Computed values

WC gives Mo substituting for Si (site 3 of 3) in open-framework Si (Si24) in Cmcm (1 in 36) a net spin magnetic moment per cell of 2 μB and a largest on-site spin moment of 1.390 μB. LDA predicts that N substituting for O (next to 1 Nb) in ZrNbO4F in P2221 (1 in 16) has a net spin magnetic moment per cell of 1 μB and a largest on-site spin moment of 0.686 μB. PBEsol gives Sn substituting for Sb (site 1 of 5) in In2Ga4PSb5 in P3m1 (1 in 20) (remark: doubtful: the moment doesn't fit the electron count, so bands are partly filled on this k-mesh) a net spin magnetic moment per cell of 0.720 μB and a largest on-site spin moment of 0.082 μB. r²SCAN gives a neutral Cl monovacancy in CClLa$_{2}$N$_{3}$ in Cmmm (supercell size: 28 atoms) a net spin magnetic moment per cell of 1 μB and a largest on-site spin moment of 0.026 μB. HSE06 gives a Cr-on-Hf substitution in rocksalt CHf in Fm-3m (substituted fraction x = 1/16) (remark: doubtful) a net spin magnetic moment per cell of 2.637 μB. LDA gives P substituting for S (site 2 of 5) in Sn3Ge2S5Se5 in P1 (1 in 10) (remark: doubtful) a net spin magnetic moment per cell of 0.500 μB and a largest on-site spin moment of 0.205 μB. WC gives a neutral Sr monovacancy in SrHfO$_{3}$ (strontium hafnium oxide) in R-3 (supercell size: 30 atoms) a net spin magnetic moment per cell of 2 μB and a largest on-site spin moment of 0.283 μB. r²SCAN+D3(BJ)-ATM predicts that a N-on-O substitution (site 3 of 3) in Ge$_{2}$Lu$_{2}$O$_{7}$ in C2/m (substituted fraction x = 1/21) has a net spin magnetic moment per cell of 1 μB and a largest on-site spin moment of 0.655 μB. r²SCAN predicts that Ba3Mn3Zn3Se8S in C2/m (close pair) (remark: not the ground state) has a net spin magnetic moment per cell of 30 μB, a largest on-site spin moment of 4.604 μB and an E$_{int}$ of the pair (< 0 for attraction) of -0.014 eV. r²SCAN+rVV10 predicts that a neutral Ti antisite on the Mn site in TiMn$_{2}$S$_{6}$ (titanium manganese sulfide) in P-3m1 (supercell size: 36 atoms) has a net spin magnetic moment per cell of 20.99 μB and a largest on-site spin moment of 3.133 μB. PBEsol gives Ga substituting for Sn in Cs2SnCl2At2 in I4/mmm (1 in 5) (remark: doubtful) a net spin magnetic moment per cell of 0.500 μB and a largest on-site spin moment of 0.129 μB. PBEsol gives a neutral Al monovacancy in In$_{3}$AlP$_{4}$ (indium aluminum phosphide) in I-42m (supercell size: 32 atoms) (remark: doubtful) a net spin magnetic moment per cell of 0.170 μB and a largest on-site spin moment of 0.014 μB.